At the r2SCAN meta-GGA level, molybdenum substituting for hafnium (Mo_Hf) in monoclinic HfO₂ (total magnetic moment 0 μB for q = +2 and 1 μB for q = +1) (remark: such energies were too low in their lab check) shows a vertical PL energy, conduction band electron captured by the defect at q = +2 of 2.29 eV and an E_opt (vertical), electron photoionization to the conduction band from charge +1 of 3.96 eV.

According to HISS, boron substituting for silicon (B_Si) in 4H-SiC (P6₃mc, hexagonal) (Si(h) site, total magnetization 1 μ_B (q = 0) and 0 μ_B (q = -1)) (remark: such values missed their lab check) has a vertical PL energy, conduction band electron captured by the defect at q = 0 of 1.64 eV, an E_opt (vertical), electron photoionization to the conduction band from charge -1 of 3.62 eV, a vertical photoluminescence energy for hole capture at charge -1 of 0.06 eV and a Franck-Condon photoionization energy for hole release from charge 0 of 2.05 eV.